{"compound": "TlCdTeCl", "space_group": "P3m1", "method": "r²SCAN+rVV10", "⟨q_Bader⟩(Tl) [e]": 0.65, "⟨q_Bader⟩(Cd) [e]": 0.72, "⟨q_Bader⟩(Te) [e]": -0.69, "⟨q_Bader⟩(Cl) [e]": -0.68}
{"compound": "Cr1 Mg30 O32 Zn1", "space_group": "P4/mmm", "method": "r²SCAN+U", "⟨q_Bader⟩(Mg) [e]": 1.74, "⟨q_Bader⟩(Zn) [e]": 1.29, "⟨q_Bader⟩(Cr) [e]": 1.42, "⟨q_Bader⟩(O) [e]": -1.72}
{"compound": "Sc3GaS2", "space_group": "Immm", "method": "r²SCAN", "⟨q_Bader⟩(Sc) [e]": 1.60, "⟨q_Bader⟩(Ga) [e]": -1.70, "⟨q_Bader⟩(S) [e]": -1.55}
{"compound": "Mo1 Ti1 V4", "space_group": "F4̄3m", "method": "r²SCAN", "⟨q_Bader⟩(Ti) [e]": 1.26, "⟨q_Bader⟩(V) [e]": -0.12, "⟨q_Bader⟩(Mo) [e]": -0.78}
{"compound": "Np1 O6 Pb1 Pt1", "space_group": "P3̄1c", "method": "r²SCAN", "⟨q_Bader⟩(Pb) [e]": 1.56, "⟨q_Bader⟩(Pt) [e]": 1.60, "⟨q_Bader⟩(Np) [e]": 2.76, "⟨q_Bader⟩(O) [e]": -0.99}
{"compound": "Mo1 Ni1 Pt2", "space_group": "I4/mmm", "method": "r²SCAN", "⟨q_Bader⟩(Mo) [e]": 1.13, "⟨q_Bader⟩(Ni) [e]": 0.10, "⟨q_Bader⟩(Pt) [e]": -0.61}
{"compound": "Au4 Ba2 Ge3 In1", "space_group": "P4̄m2", "method": "r²SCAN", "⟨q_Bader⟩(Ba) [e]": 1.32, "⟨q_Bader⟩(Au) [e]": -0.82, "⟨q_Bader⟩(In) [e]": 0.47, "⟨q_Bader⟩(Ge) [e]": 0.06}
{"compound": "Au4 Ga2 Mg1 Y1", "space_group": "R3̄m", "method": "r²SCAN", "⟨q_Bader⟩(Y) [e]": 1.84, "⟨q_Bader⟩(Mg) [e]": 1.64, "⟨q_Bader⟩(Au) [e]": -1.08, "⟨q_Bader⟩(Ga) [e]": 0.43}
{"compound": "MgNb2Co3Sb3", "space_group": "Cc", "method": "r²SCAN", "⟨q_Bader⟩(Mg) [e]": 1.61, "⟨q_Bader⟩(Nb) [e]": 1.17, "⟨q_Bader⟩(Co) [e]": -0.83, "⟨q_Bader⟩(Sb) [e]": -0.48}
{"compound": "Cr1 Li1 O4 Rb2", "space_group": "Fddd", "method": "r²SCAN+U", "⟨q_Bader⟩(Rb) [e]": 0.88, "⟨q_Bader⟩(Li) [e]": 0.87, "⟨q_Bader⟩(Cr) [e]": 2.02, "⟨q_Bader⟩(O) [e]": -1.16}
{"compound": "Hf1 Hg1 I6 Rb2", "space_group": "R3̄", "method": "r²SCAN+rVV10", "⟨q_Bader⟩(Rb) [e]": 0.86, "⟨q_Bader⟩(Hg) [e]": -0.06, "⟨q_Bader⟩(Hf) [e]": 2.09, "⟨q_Bader⟩(I) [e]": -0.62}
{"compound": "Te3 Ti2", "space_group": "C2/m", "method": "r²SCAN", "⟨q_Bader⟩(Ti) [e]": 1.39, "⟨q_Bader⟩(Te) [e]": -0.93}
{"compound": "Bi2 Ca1 In6", "space_group": "C2/m", "method": "r²SCAN+rVV10", "⟨q_Bader⟩(Ca) [e]": 1.33, "⟨q_Bader⟩(In) [e]": -0.03, "⟨q_Bader⟩(Bi) [e]": -0.57}
{"compound": "As1 N1 Ni2 Y1", "space_group": "Cmcm", "method": "r²SCAN", "⟨q_Bader⟩(Y) [e]": 1.91, "⟨q_Bader⟩(Ni) [e]": 0.15, "⟨q_Bader⟩(As) [e]": -0.54, "⟨q_Bader⟩(N) [e]": -1.66}
{"compound": "Pt1 Sr1 Zn1", "space_group": "Pnma", "method": "r²SCAN", "⟨q_Bader⟩(Sr) [e]": 1.35, "⟨q_Bader⟩(Pt) [e]": -1.48, "⟨q_Bader⟩(Zn) [e]": 0.12}
{"compound": "Fr2 H2 O4 Si1", "space_group": "P1̄", "method": "r²SCAN", "⟨q_Bader⟩(Fr) [e]": 0.88, "⟨q_Bader⟩(H) [e]": 0.63, "⟨q_Bader⟩(Si) [e]": 3.29, "⟨q_Bader⟩(O) [e]": -1.58}
{"compound": "Pt1 Si2 Y2", "space_group": "C2/m", "method": "r²SCAN", "⟨q_Bader⟩(Y) [e]": 1.64, "⟨q_Bader⟩(Pt) [e]": -1.80, "⟨q_Bader⟩(Si) [e]": -0.74}
{"compound": "Hf1 Ta14 Ti1", "space_group": "Cmmm", "method": "r²SCAN", "⟨q_Bader⟩(Hf) [e]": 0.82, "⟨q_Bader⟩(Ti) [e]": 1.04, "⟨q_Bader⟩(Ta) [e]": -0.13}
{"compound": "Ga1 P1 S1 Zn1", "space_group": "R3m", "method": "r²SCAN", "⟨q_Bader⟩(Zn) [e]": 0.88, "⟨q_Bader⟩(Ga) [e]": 1.00, "⟨q_Bader⟩(P) [e]": -0.91, "⟨q_Bader⟩(S) [e]": -0.97}
{"compound": "SrPt3In6", "space_group": "P21/m", "method": "r²SCAN", "⟨q_Bader⟩(Sr) [e]": 1.40, "⟨q_Bader⟩(Pt) [e]": -1.36, "⟨q_Bader⟩(In) [e]": 0.45}
{"compound": "Hf4V3Mn5", "space_group": "Amm2", "method": "r²SCAN", "⟨q_Bader⟩(Hf) [e]": 1.11, "⟨q_Bader⟩(V) [e]": 0.00, "⟨q_Bader⟩(Mn) [e]": -0.89}
{"compound": "B4 Nb1 Zr1", "space_group": "Immm", "method": "r²SCAN", "⟨q_Bader⟩(Zr) [e]": 1.67, "⟨q_Bader⟩(Nb) [e]": 1.36, "⟨q_Bader⟩(B) [e]": -0.76}
{"compound": "ferroelectric RbH₂AsO₄", "method": "r²SCAN", "⟨q_Bader⟩(Rb) [e]": 0.90, "⟨q_Bader⟩(H) [e]": 0.66, "⟨q_Bader⟩(As) [e]": 2.80, "⟨q_Bader⟩(O) [e]": -1.25}
{"compound": "Ge2 Mg1 Ni1 O6", "space_group": "C2/c", "method": "r²SCAN+U", "⟨q_Bader⟩(Mg) [e]": 1.77, "⟨q_Bader⟩(Ni) [e]": 1.38, "⟨q_Bader⟩(Ge) [e]": 2.45, "⟨q_Bader⟩(O) [e]": -1.34}